When Tl₂IBr₃ (Ibam) is calculated with r2SCAN+rVV10, the electric field gradient V_zz at Tl is 8.13 ×10²¹ V/m², the Tl quadrupolar asymmetry parameter η_Q is 0.09, the electric field gradient V_zz at I is 153 ×10²¹ V/m², the I quadrupolar asymmetry parameter η_Q is 0.02, the magnitude of the I quadrupole coupling constant is 2553 MHz and the highest pure quadrupole resonance frequency of iodine is 766 MHz.

We ran r2SCAN+rVV10 on Ta₃Te₂Se₄ (P-6m2) and found that its net spin moment is 0.26 μB/atom.

When C9H6N2O2S (P-1) is calculated with r2SCAN+rVV10 shifted to the HSE06 gap, the long-wavelength refractive index is 1.95, the electronic part of the relative permittivity (ε_el) is 3.80, the 589 nm refractive index is 2.09, the Δn (long-wavelength limit) is 0.785, the refractive-index anisotropy at 589 nm is 1.060 and the direct absorption edge (α = 1 μm⁻¹) is 3.02 eV.

When Ra2AcSbO6 (R-3) is calculated with r²SCAN, the energy above the ground-state hull is 0.0 meV atom⁻¹, the cohesive energy is 5.37 eV per atom, the calculated density is 8.60 g/cm3 and the E_form (SOC) is -2.756 eV per atom.